Simulation summary

Q: What does transition-state theory on r²SCAN+rVV10 give for the reaction HfCl4 → HfCl3* + Cl* at a full inhibitor layer of ethanol (bound by EtOH → C2H5O* + ½ H2; 6.7 per nm²), less one molecule per cell, on bare TiN(100) (1.78 nm² cell, gas at 10 Pa) (remark: not checked against measurements; from a constrained structure, not a true saddle; the rate leaves out the wait in a deeper state, so may be far too fast; the top may be a constrained point on the way into the layer; with estimated vibrations)?
A: The common logarithm of the net per-site reaction rate in s⁻¹ at 150 °C, competition from other reactions ignored is 2.5, the common logarithm of the net per-site reaction rate in s⁻¹ at 250 °C, competition from other reactions ignored is 1.9 and the common logarithm of the net per-site reaction rate in s⁻¹ at 350 °C, competition from other reactions ignored is 1.5.

Q: What does r²SCAN+rVV10 give for a substrate-free HfO2 film with a thickness of 8 cation layers, cut parallel to the (011) plane of the polar Pca21 crystal (P ∥ c, Cl⁻(ads) on the P+ face and H⁺(ads) on the P− face, 1 of each per 37 Å² cell) (remark: not checked against measurements; sensitive to the arrangement of H; the k-mesh can miss a band edge)?
A: The electron affinity (EA) based on the bulk conduction band edge, on the face with positive polarisation charge is 3.89 eV and the bulk-based EA of the negatively polarized surface is 1.17 eV.

Q: What does r²SCAN give for an In atom (bonded to 5 O and 1 H; to 6 O without the defect; 2.08 Å from the defect) at an O vacancy holding one H (charge -1; as H on metal; the missing O was bonded to 3 In and 1 Zn; nearest metals Zn at 1.5 Å, Zn at 1.7 Å, Zn at 1.8 Å, Zn at 2.4 Å and Zn at 3.2 Å) in amorphous InGaZnO4 (remark: such values missed their lab check, which had only other elements; a learned potential made the glass; metals trap two of the electrons, and in HSE06 such forms are almost never as stable as charge +1; includes a lasting rearrangement of the glass)?
A: The QCC C_Q for In-115 is 144 MHz and the EFG tensor asymmetry is 0.73.

Q: What does r²SCAN ΔSCF on r²SCAN+rVV10 geometries give for an S atom (bonded to 2 C, and to Ru of the surface) of intact adsorbed thiophene on Ru(0001), with a quarter layer of O in hcp hollows (2×2) (coverage 0.99 per nm²) (remark: its lab check passed, but had no case like this; partly dissociated, with a bond stretched by over 18%; a bond of the surface opens)?
A: The binding energy of the S 2p3/2 photoemission line (zero at the Fermi level, calibrated using one measured line) is 162.41 eV.

Task: estimate the RPBE on r²SCAN+rVV10 geometries result for a shorted capacitor of monoclinic (P21/c) HfO2 (001) between Ti-ended TiN(111) electrodes (8 cation planes thick, clamped to the polar phase's lattice, twofold axis a along the polar phase's long axis, rock-salt TiN strained to fit the film, abrupt single-domain model) (remark: not checked against measurements).
Answer: out-of-plane E-field magnitude inside the film 0.0 MV/cm

Q: What does r²SCAN+rVV10//rev-vdW-DF2 give for CH3CH2C on the Si-terminated (110) surface of Mo3Si (remark: the same calculation in rev-vdW-DF2 missed its lab check)?
A: The energy of formation from CH4(g) and H2(g) is 2.68 eV.

Task: estimate the rev-vdW-DF2 result for cyclo[CH(SiCl3)CHCHCHCH] adsorbed on Si-terminated MnP-type RhSi(011) (axes b < a < c).
Answer: ZPE change on adsorption 0.03 eV, q_ads (Bader) -1.18 e, Δφ on adsorption at 1.58 nm² per adsorbate 0.14 eV and highest harmonic vibrational frequency of the adsorbate 3105 1/cm

Q: What does r²SCAN give for Chevrel-phase TlMo6S8?
A: The lattice parameter a (hexagonal setting) is 9.328 Å and the c (hexagonal axes) is 11.709 Å.

Q: What does GGA-PBEsol give for orthorhombic lithium platinum hydride Li2PtH2 (Immm) (crystal structure from r²SCAN, cell edges a, b, c in order of increasing length)?
A: The Sharvin conductance per unit area through the (001) plane is 0.0728 ×10¹⁵ S/m², the Sharvin conductance per unit area through the (100) plane is 0.355 ×10¹⁵ S/m², the Sharvin conductance per unit area through the (010) plane is 0.275 ×10¹⁵ S/m², the Sharvin conductance per unit area through the (110) plane is 0.371 ×10¹⁵ S/m², the Sharvin conductance per unit area through the (101) plane is 0.341 ×10¹⁵ S/m² and the Sharvin conductance per unit area through the (011) plane is 0.262 ×10¹⁵ S/m².

Q: What does HSE06 (relaxed in HSE06) give for H interstitial in amorphous In-Zn-O (In:Zn = 2:1) (realization no. 6 of the 168-atom cell) (remark: a learned potential made the glass; the activation energy is too high, to judge by measurements; the highest saddle's energy is only estimated)?
A: The long-range migration enthalpy Em from the ground-state site, q = +1 is 1.11 eV.

Task: estimate the transition-state theory with Eckart tunneling on r²SCAN-D4//ωB97X-D3(BJ) result for the homogeneous gas-phase protolytic reaction between SiHCl3 and (CH3)3CNH2 producing SiCl3NHC(CH3)3 and H2 (remark: the same calculation in ωB97M-V missed its lab check on rates).
Answer: common logarithm of the high-pressure limiting rate coefficient in cm³ molecule⁻¹ s⁻¹ at 100 °C -32.4, common logarithm of the high-pressure limiting rate coefficient in cm³ molecule⁻¹ s⁻¹ at 200 °C -29.0, common logarithm of the high-pressure limiting rate coefficient in cm³ molecule⁻¹ s⁻¹ at 300 °C -26.7 and common logarithm of the high-pressure limiting rate coefficient in cm³ molecule⁻¹ s⁻¹ at 400 °C -25.0

Q: What does RPBE give for the Ir adatom on fcc Ir(111) (larger periodic cell containing 150 sites, ideal bulk-truncated surface) (remark: not checked against measurements)?
A: The formation energy E_f, bulk reference is 1.61 eV.